First-principles data

| compound | method | remark | result |
|---|---|---|---|
| P63/mcm Hf5Al3N(0001) on P63/mmc InSe(0001) | r2SCAN+rVV10 | - | shortest film–substrate distance 2.13 Å; interface dipole -1.92 eV |
| cubic C(110) deposited on InGaSb₂(100) [zincblende (110)] | r2SCAN+rVV10 | - | shortest film–substrate distance 2.01 Å |
| largely disordered MgZn/a-ZrO₂ interface, interfacial oxygen 2 nm⁻² | r2SCAN | a learned potential made the glass; this method failed its lab check | gate electrode EWF 3.373 eV |
| ZnIn₂Se₄(100) deposited on MgGeAs₂(100) | r2SCAN+rVV10 | - | separation work 1.39 J/m^2; shortest film–substrate distance 2.43 Å; interface dipole 0.96 eV |
| YSi(111) deposited on InGa₃N₄(010) [wurtzite (11-20)] | r2SCAN+rVV10 | - | shortest film–substrate distance 1.87 Å; interface dipole -0.48 eV |
| Zr₂Ni(110)/hexagonal BN(0001) | r2SCAN+rVV10 with HSE06 band edges | this method failed a lab check: a barrier's change between two metals on one substrate | Φ_Bn 1.76 eV; Φ_Bp 3.76 eV |
| Zn(0001)–CaZrO₃(001) interface | r2SCAN+rVV10 | - | vertical distance across the interface 2.30 Å |
| TaNi₃(010) deposited on PtTe₂(0001) | r2SCAN+rVV10 | - | separation work 2.18 J/m^2; shortest film–substrate distance 2.35 Å; contact potential V_c 0.31 eV |